formula & system & theory & remark & Co 2p3/2 core-level binding energy relative to E$_{F}$ (calibrated against one experimental peak) [eV] \\
\hline
adsorbate-free Co(0001) & surface Co atom (bonded to 9 Co, and to 2 F of the adsorbate; 0.2 Å above the adsorbate-free surface's top heavy atom; one of 2 alike) beside the adsorbed product of the step MoF6 → MoF5* + F*, surface coverage 1.19 nm⁻² & RPBE ΔSCF on r²SCAN+rVV10 geometries & its lab check passed, but had no case like this; its calibration, in a metal, may not carry over; the product may have lower forms; about the mean of a spin-split line & 778.04 \\
bare CoSi2(111), ending in a Si-Co-Si trilayer & surface Co atom (bonded to 7 Si, and to Sn of the adsorbate; 0.4 Å below the adsorbate-free surface's top heavy atom) beside reacted Sn(NMe2)4 (split into C6H18N3Sn (on Co and Si) and C2H6N (on Si)), coverage 0.91 per nm² & r²SCAN ΔSCF on r²SCAN+rVV10 geometries & its lab check passed, but had no case like this; its calibration, in a metal, may not carry over; other products may be lower & 778.33 \\